Calculated properties

- Mg2Pd3Cu3 (space group Pmmm), Li substituting for Cu (next to 4 Cu, 4 Mg and 4 Pd), 1 in 12: HSE03 DOS within ~0.4 eV of E_F 0.197 states/eV per atom
- YbH2O2Cl (space group P21/m): HSE06 DOS within ~0.4 eV of E_F 0.388 states/eV per atom
- Sr2Cu3O5 (space group #65), substitutional In impurity at the Cu site (In_Cu) (site 1 of 2), 1 in 12: r2SCAN+D4 DOS within ~0.4 eV of E_F 0.202 states/eV per atom
- Mg4Ni5Sn6 (space group #8), neutral Mg-site vacancy (V_Mg) (site 4 of 4), 45-atom cell: r2SCAN+rVV10 DOS within ~0.4 eV of E_F 0.472 states/eV per atom
- Y4Ag (space group #87), substitutional Au impurity at the Ag site (Au_Ag), 1 in 5: r2SCAN DOS within ~0.4 eV of E_F 1.246 states/eV per atom
- La5Sn3O (space group #193), substitutional C impurity at the O site (C_O), 1 in 4: r2SCAN+D3(BJ) DOS within ~0.4 eV of E_F 0.516 states/eV per atom
- CdI2-type ZrTe2, substitutional Au impurity at the Zr site (Au_Zr), 1 in 9: rVV10 DOS within ~0.4 eV of E_F 0.383 states/eV per atom
- TaWSSe3 (space group #187): optB88-vdW DOS within ~0.4 eV of E_F 0.405 states/eV per atom
- LaScNi2Sn2 (space group #12), neutral Ni-site vacancy (V_Ni), 24-atom cell: r2SCAN+rVV10 DOS within ~0.4 eV of E_F 0.579 states/eV per atom
- Sc6AlSn (space group #123): SCAN+rVV10 DOS within ~0.4 eV of E_F 1.422 states/eV per atom
- Ca3PtZn8 (space group #166): HISS DOS within ~0.4 eV of E_F 0.340 states/eV per atom
- Ta2Nb2MoSe10 (space group #160), neutral Se-site vacancy (V_Se) (site 8 of 10), 45-atom cell: r2SCAN+D3(BJ)-ATM DOS within ~0.4 eV of E_F 0.531 states/eV per atom